Simulation summary

amorphous InGaZnO4 of low density (4.75 g/cm³), O atom (bonded to 2 In and 1 Ga; to 3 In and 1 Ga without the defect; 2.51 Å from the defect) at an O vacancy holding two H (charge +2; as one H on metal and a hydroxyl; the missing O was bonded to 2 In and 1 Ga; nearest metals Ga at 1.7 Å, In at 2.0 Å, In at 2.3 Å, In at 3.6 Å and Zn at 4.6 Å) | r²SCAN (remark: not checked against measurements; a learned potential made the glass; without the cell's charged background, about 0.2 eV higher per unit of positive charge; with the core hole its sign may differ) | O 1s binding energy shift in the initial-state approximation, relative to the O mean in the pristine film -0.03 eV | initial-state oxygen 1s core-electron binding energy minus that of the same atom without the defect 0.44 eV